According to r²SCAN+D3(BJ)+SOC, monoclinic In₂GaTeSe₂ (Cm, #8) has a calculated lowest direct band-gap energy E_dir of 0.859 eV.
According to HSE03, a two-dimensional crystal of monoclinic Hf₃TiS₄Se₄ (Cm, #8) (2 layers) has a calculated lowest direct band-gap energy E_dir of 0.837 eV and a harmonic mean of the directional hole effective masses of 0.193 m_e.
According to WC, the (110) surface plane of cubic SrLaAuGe (F4̄3m, #216) (5.3 Å film) has a calculated lowest direct band-gap energy E_dir of 0.671 eV.
According to DFT-HSE06, the (110) surface plane of tetragonal ordered Mg₀.₅Hg₀.₅Se (I4̄2d, #122) (4.2 Å film) has a calculated lowest direct band-gap energy E_dir of 2.814 eV.
At the DFT-PBEsol level, KTe (P63/mmc) shows a calculated lowest direct band-gap energy E_dir of 0.625 eV.
At the LAK level, the (100) surface of Ge2Si5 (C2/m) (15.7 Å film, hydrogen-capped) shows a calculated lowest direct band-gap energy E_dir of 1.424 eV.
At the GW (G₀W₀@PBE) level, trigonal SbSeCl (P3m1, #156) shows a calculated lowest direct band-gap energy E_dir of 1.508 eV.
At the HSE12+SOC level, a (110) surface slab of HfO₂ (about 11 Å thick, with S for the outermost O) (remark: doubtful) shows a calculated lowest direct band-gap energy E_dir of 0.837 eV.
At the DFT-r2SCAN level, the (100) surface plane of tetragonal MgZn₂Te₃ (I4̄m2, #119) (6.5 Å film) shows a calculated lowest direct band-gap energy E_dir of 2.273 eV.
At the DFT-PBEsol level, a (0001) surface slab of Mg₃Bi₂ (about 14 Å thick, with As for the outermost Bi) shows a calculated lowest direct band-gap energy E_dir of 0.406 eV.
According to GW (G₀W₀@r²SCAN), a two-dimensional crystal of monoclinic LiH₂N (C2/c, #15) (2 layers) (remark: doubtful) has a calculated lowest direct band-gap energy E_dir of 6.048 eV.
At the HISS+SOC level, the (100) surface plane of tetragonal Li₃NbO₄ (I4/mmm, #139) (10.2 Å film) shows a calculated lowest direct band-gap energy E_dir of 3.805 eV.
According to HSE03, tetragonal BeOsSi (I4mm, #107) has a calculated lowest direct band-gap energy E_dir of 2.171 eV and a harmonic mean of the directional hole effective masses of 0.295 m_e.
According to DFT-PBEsol, the (112̄0) surface plane of rhombohedral PbSnSSe (R3m, #160) (8.4 Å film) (remark: doubtful: the cells may differ in a second way, such as a distortion that only some of them made, so their differences needn't come from the stated change) has a calculated lowest direct band-gap energy E_dir of 0.873 eV.
At the GW (G₀W₀@PBEsol) level, a two-dimensional crystal of rhombohedral HfPt₂S₆ (R3̄, #148) (1 layer) shows a calculated lowest direct band-gap energy E_dir of 2.843 eV.
Experimentally, bulk Ga0.5In0.5As (alloy, F-43m) has a band gap of 0.81 eV. According to DFT-HSE06, the (110) surface plane of orthorhombic ordered Ga₀.₅In₀.₅As (Pmc2₁, #26) (7.2 Å film) has a calculated lowest direct band-gap energy E_dir of 1.637 eV.